Computed values

Formula & Space group & Case & Functional & Remark & Result \\
\hline
Pb2CdS3 & Imm2 & (100) surface, 10.6 Å film & r²SCAN+rVV10 & doubtful: it includes the strain energy of another functional's geometry & specific surface energy 0.63 J m⁻² \\
tetragonal CePdAl$_{3}$ & - & neutral aluminum on the cerium site (Al$_{Ce}$), supercell size: 25 atoms & DFT (PBEsol) & doubtful: the average over energy may be far from the value at the Fermi level itself, and can even change the other way & average DOS within approximately ±0.4 eV of the Fermi level 1.928 states/eV per atom; spin polarization near the Fermi level 22.23 % \\
SrHgO$_{2}$ & - & (11-20) slab, thickness ≈ 12 Å, Zn substituted for the outermost Hg & HSEsol & - & theoretical band-gap energy 3.73 eV \\
Sc$_{3}$Hf$_{3}$MnBi$_{2}$ & #189 & neutral missing hafnium atom (v$_{Hf}$), supercell size: 27 atoms & PBEsol+DMFT & - & largest long-lived d-shell local moment in the paramagnetic state 0.591 μB; largest unscreened (instantaneous) d-shell local moment 2.108 μB \\
(11-20)-oriented BaPdNiGa surface & #160 & slab thickness = 8.6 Å & vdW-DF-cx & - & electron work function 3.12 eV \\
TlCuTiTe3 & P21/m & (010) surface, 5.8 Å film & DFT (PBEsol) & - & electron work function 4.75 eV \\
cubic Laves phase HfMo$_{2}$ & - & neutral missing hafnium atom (v$_{Hf}$), 24-atom simulation cell, Hf-rich chemical potentials & PET-OMat-S (machine-learned potential) & - & defect formation enthalpy ΔH$_{f}$ 4.85 eV \\
Ni2B & I4/mcm & - & DFT (PBEsol) & - & average DOS within approximately ±0.4 eV of the Fermi level 0.648 states/eV per atom \\
Sr4Ca3Zn2 & C2/m & - & DFT (PBEsol) & - & formation energy per atom -0.05 eV per atom \\
Hf$_{2}$NiAl$_{3}$ & #166 & manganese on the hafnium site (Mn$_{Hf}$), sublattice concentration 1/8 & DFT (PBEsol) & doubtful & net spin magnetisation per cell 1.926 μB; largest on-site spin moment 2.675 μB \\
Au6Cu3Ga2 & P-1 & (100) surface, 13.7 Å film & HSE06 hybrid DFT & doubtful: it includes the strain energy of another functional's geometry & specific surface energy 1.01 J m⁻² \\
Ca3PtAl3Sn2 & P-62m & (10-10) surface, 6.3 Å film & DFT (PBEsol) & - & specific surface energy 0.97 J m⁻² \\
LaInO & P4/nmm & (100) surface, 8.1 Å film & HISS+SOC & - & electron work function 2.85 eV \\
(100)-oriented BaAuIn$_{2}$Ge surface & #107 & slab thickness = 7.0 Å & DFT (PBEsol) & - & average DOS within approximately ±0.2 eV of the Fermi level 0.480 states/eV per atom \\
half-Heusler TiPtGe & F-43m & Cr substituting for Ti, 25% Cr & RS-DDH & - & net spin magnetisation per cell 2 μB; largest on-site spin moment 3.222 μB \\
(11-20)-oriented HfTaB$_{4}$ surface & #191 & slab thickness = 6.2 Å & HSE06 hybrid DFT & doubtful: it includes the strain energy of another functional's geometry & specific surface energy 3.14 J m⁻² \\